PBE predicts that an indium atom occupying a silicon lattice site in LiSi<sub>2</sub>N<sub>3</sub> in Cmc2<sub>1</sub> (1 in every 12 substituted) has a lattice constant a of 9.389 Å, a lattice constant b of 5.391 Å, a lattice constant c of 4.878 Å, a mean distance from the doped site to its 4 nearest neighbours of 2.081 Å and a change in volume per atom of 4.008 %. PBE gives low quartz (silicon(IV) oxide) a calculated band gap of 6.74 eV. In experiments on it, the band gap is 8.9 eV (α-quartz). SevenNet-l3i5 (machine-learned potential) gives neutral interstitial oxygen in scandium indium gallium oxide (ScInGa<sub>2</sub>O<sub>6</sub>) in R3 (40-atom supercell, elemental reference states) a formation energy of 1.99 eV. RPBE gives the (110) intermetallic IrCoAl<sub>2</sub> surface in Fm-3m (thickness t = 8.3 Å) (remark: doubtful: it includes the strain energy of another functional's geometry) a surface energy of 1.77 J/m2. PBEsol gives a neutral platinum antisite on the nickel site (site 3 of 3) in nickel platinum silicide (Ni<sub>3</sub>PtSi<sub>4</sub>) in Pm (32-atom supercell, elemental reference states) a formation energy of -0.22 eV. MACE-MPA-0 (machine-learned potential) gives Tl<sub>4</sub>In<sub>4</sub>I<sub>3</sub>ClBr<sub>4</sub> in I4mm a volume of 36.6 Å³/atom. PET-OMat-S (machine-learned potential) predicts that magnesium silicon arsenide (MgSiAs<sub>2</sub>) in P3m1 has a shear modulus (Hill average) of 16.25 GPa, a Young's modulus (Hill average) of 43.88 GPa, an elastic constant C11 of 63.23 GPa, an elastic constant C12 of 44.63 GPa, an elastic constant C13 of 31.27 GPa and an elastic constant C33 of 102.2 GPa. LDA gives a sheet of Hf3TiSe8 in C2/m (1 layer) (remark: doubtful: it includes the strain energy of another functional's geometry) a formation energy of -1.20 eV/atom. PBEsol predicts that the (11-20) surface of TiSiC2 in P63mc (8.0 Å film) has an ionization potential of 4.37 eV. r2SCAN predicts that the (010) surface of SrCaZn4P4 in C2/m (4.0 Å film) has a mean distance to the nearest neighbour of 2.452 Å, a distance between the film's outermost nuclei of 2.344 Å and a shortest distance between two atoms of 2.328 Å. LDA gives a fluorine atom occupying a nitrogen lattice site (site 1 of 3) in Ti<sub>6</sub>CN<sub>5</sub> in P-1 (1 in every 10 substituted) a density of states within about 0.4 eV of the Fermi level of 0.419 states/eV per atom. PET-OMAD-S (machine-learned potential) predicts that SnPbSeS in I-4m2 has a volume of 26.1 Å³/atom. r2SCAN gives Cu substituting for Be in BeCo in Pm-3m (1 in 16) a lattice constant a of 2.598 Å, a mean distance from the doped site to its 8 nearest neighbours of 2.311 Å and a change in volume per atom of 2.781 %. PBEsol+D3 gives the (100) facet of calcium cadmium fluoride (CaCdF<sub>4</sub>) in Pmmn (thickness t = 7.8 Å) a calculated band gap of 3.93 eV. PBEsol gives neutral hydrogen in an interstitial position in intermetallic Al<sub>7</sub>Mo in Pm-3 (supercell size: 32 atoms) a density of states within about 0.4 eV of the Fermi level of 0.273 states/eV per atom. PBE+D3(BJ) gives the (010) surface of Ba2Sn in Pnma (5.5 Å film) a calculated band gap of 0.00 eV. PBE gives the (11-20) facet of aluminum(III) oxide (Al<sub>2</sub>O<sub>3</sub>) in R3m (thickness t = 10.6 Å) (remark: doubtful: it includes the strain energy of another functional's geometry) a surface energy of 1.44 J/m2. As measured, Al2O3 (phase not stated) has a mean surface energy of 0.905 J/m² (polycrystal). PBE gives BiSi2TaO8 in I-4m2 a bulk modulus of 186 GPa. HSE06+D3(BJ) gives the (11-20) surface of Ga3AlAs4 in P3m1 (10.0 Å film) a calculated smallest direct gap of 2.173 eV. Experimentally, Ga0.75Al0.25As (alloy, F-43m) has a band gap of 1.81 eV (film, 300 K, direct, reflectivity). vdW-DF predicts that tin magnesium oxide (Sn<sub>3</sub>MgO<sub>4</sub>) in Amm2 has an electron effective mass of 0.32 m_e. LDA gives a tantalum atom occupying a titanium lattice site in titanium chromium carbide (TiCrC<sub>2</sub>) in R-3m (1 in every 7 substituted) a density of states within about 0.4 eV of the Fermi level of 0.536 states/eV per atom. PBEsol+D3 gives a neutral cesium vacancy defect in Cs<sub>2</sub>SbCl<sub>6</sub> in I4<sub>1</sub>/amd (supercell size: 36 atoms) (remark: doubtful) a net spin moment of the cell of 0.000 μB and a largest spin moment on one atom of 0.000 μB. PBE gives MnCoSeTe in P3m1 a magnetic moment of 1.33 μB/atom. LDA predicts that a (001)-oriented film of intermetallic PtNi<sub>2</sub> (~12 Å thick ({110} of the parent cubic lattice), outermost Ni replaced by Pd) has a density of states within about 0.2 eV of the Fermi level of 1.716 states/eV per atom, a spin polarisation near the Fermi level of -40.37 % and a largest spin moment on one atom of 0.651 μB. PBEsol predicts that the (11-20) Ge<sub>3</sub>C surface in R3m (thickness t = 7.2 Å) has a work function of 4.33 eV. PBEsol predicts that the (001) facet of columbium (Nb) in Im-3m (thickness t = 6.6 Å) (remark: doubtful: it includes the strain energy of another functional's geometry) has a surface energy of 2.84 J/m2. As measured, Nb (Im-3m) has a mean surface energy of 2.1 J/m² (high temperature, printed temperature unit doubtful). rev-vdW-DF2 predicts that intermetallic Th<sub>3</sub>FePt<sub>2</sub>Pb<sub>3</sub> in P-6 has a density of states within about 0.4 eV of the Fermi level of 0.694 states/eV per atom. PBEsol gives the (010) facet of zirconium platinum silicide (ZrPtSi<sub>2</sub>) in Pmc2<sub>1</sub> (thickness t = 20.8 Å) a mean distance to the nearest neighbour of 2.539 Å, a distance between the film's outermost nuclei of 19.74 Å and a shortest distance between two atoms of 2.447 Å. PBE predicts that the (010) surface of B33 ZrNi in Cmcm (20.0 Å film) has a work function of 3.61 eV. PBE gives the (10-10) surface of Ru2B3 in P63/mmc (10.0 Å film) (remark: doubtful: it includes the strain energy of another functional's geometry) a surface energy of 2.49 J/m2. PBE predicts that zinc blende indium monoarsenide in F-43m has a lattice constant a of 6.189 Å, a density of 5.317 g/cm³, a mean distance to the nearest neighbour of 2.680 Å and a mean distance from As to its 4 nearest neighbours of 2.680 Å. When it is measured, a = 6.05 Å (zinc blende) and the density is 5.66 g/cm³ (300 K). PBEsol predicts that the (010) intermetallic FeCu<sub>4</sub>Al<sub>5</sub> surface in C2/m (thickness t = 6.0 Å) has a work function of 4.68 eV.